At the r2SCAN+rVV10 level, a neutral Fe vacancy defect in BaLa2FeS5 [I4/mcm, tetragonal] (36 atoms per supercell, pure elements as reference) shows a formation energy E_f of 1.0 eV.

According to DFT (LDA), Ta7Nb7V7C12P2 [P1, triclinic] (pair in the close arrangement) (remark: doubtful: it includes the strain energy of another functional's geometry) has a pair interaction energy E_int (negative values indicate attraction) of -1.194 eV.